At the PBEsol at r2SCAN's lattice level, the Li interstitial in monoclinic HfO<sub>2</sub> (space group P2<sub>1</sub>/c) (charge +1, C1 symmetry) shows an interatomic distance d_Li–O from the defect Li, averaged over 2 adjacent O atoms of 1.837 Å.